| Crystal | Symmetry | Theory | Result |
|---|---|---|---|
| cubic NbMn4Rh intermetallic | F-43m, No. 216 | r²SCAN | number of electrons in occupied 4d states per Nb atom 4.4; DOS-weighted average of E − E_F over occupied Nb 4d states -2.29 eV; number of electrons in occupied 3d states per Mn atom 5.7; DOS-weighted average of E − E_F over occupied Mn 3d states -2.71 eV; number of electrons in occupied 4d states per Rh atom 8.3; DOS-weighted average of E − E_F over occupied Rh 4d states -2.64 eV |
| Er2H2I3Cl | P3m1 | r2SCAN+rVV10 | formation energy from the elements -1.54 eV per atom |
| orthorhombic NaSeF5 | Pnma, No. 62 | r²SCAN | b-axis hole mass m_h,b 8.4 m0; hole effective mass along a 8.7 m0; hole effective mass along [001] 37 m0 |
| monoclinic Cd2(SeO4)(OH)2 | C2/c, No. 15 | r²SCAN | b-axis hole mass m_h,b 1.4 m0; hole effective mass at 2° from the a* axis 2.2 m0; hole effective mass at 2° from the c axis 2.9 m0 |